Simulation summary

Formula; Symmetry; System; Functional; Remark; Result
In-Ga-Zn oxide (amorphous, 1:4:1 metal atomic ratio); -; "O atom (neighbours Ga at 1.81 Å (which has 3 O), Ga at 1.92 Å (6 O), Ga at 1.94 Å (5 O); 3.24 Å from the defect) at an O vacancy (charge +1; the missing O was bonded to 1 In, 2 Ga and 1 Zn; nearest metals Ga at 1.7 Å, Zn at 2.0 Å, Ga at 2.3 Å, In at 2.4 Å and Ga at 3.5 Å)"; DFT-r2SCAN; "not checked against measurements; a learned potential made the glass; this form is never the stable one in HSE06"; "isotropic ¹⁷O hyperfine constant a_iso -27.0 MHz; ¹⁷O hyperfine principal value (smallest in magnitude) -17.5 MHz; intermediate-magnitude ¹⁷O A-tensor principal component -17.8 MHz; oxygen-17 principal hyperfine parameter A of largest magnitude -45.7 MHz"
ordered Hf0.5Zr0.5O2; P21; Cu_i center, an ordered alloy; DD-RSH-CAM; "a lower state may be missing; the carriers may be the host's own; less sure for a partly filled d or f shell; this method missed its lab check"; "triple donor level (+3/+2) above Ev 0.87 eV; triple donor level (+3/+2) below Ec 5.87 eV; double donor level (+2/+1) above Ev 3.54 eV; double donor level (+2/+1) below Ec 3.20 eV; transition level (+1/−1) above Ev 5.40 eV; transition level (+1/−1) below Ec 1.34 eV"